## am-HfO2 with a surface OH concentration of 6.7 per nm², surface O atom (bonded to H and Hf, and to Zr of the adsorbate; donating an H bond to O; level with the adsorbate-free surface's top heavy atom) beside intact adsorbed Zr(NMe2)4, surface coverage 0.84 nm⁻²
r²SCAN ΔSCF on r²SCAN+rVV10 geometries results
remark: its lab check passed, but had no case like this; one small patch, and a learned potential made the glass; at best metastable, as a reacted form is lower; a bond of the surface opens
core-level O 1s binding energy (from the vacuum level of the adsorbate-free surface, calibrated to one measured line): 535.36 eV
core-level O 1s binding-energy shift (relative to the substrate's own line): 1.02 eV
initial-state part of the O 1s shift (relative to the substrate's own line): 0.31 eV
final-state (screening) part of the O 1s shift (relative to the substrate's own line): 0.71 eV

## amorphous SiO2 with 4.1 OH per nm², surface O atom (bonded to H and Si, and to Al of the adsorbate; donating an H bond to O; 0.1 Å below the adsorbate-free surface's top heavy atom) beside intact adsorbed AlMeCl2, coverage 0.69 per nm²
HSE06 ΔSCF on r²SCAN+rVV10 geometries results
remark: its lab check passed, but had no case like this; one small patch, and a learned potential made the glass; the surface is metastable, as it has a lower form
core-level O 1s binding energy (from the vacuum level of the adsorbate-free surface, calibrated to one measured line): 539.25 eV
core-level O 1s binding-energy shift (relative to the substrate's own line): 1.08 eV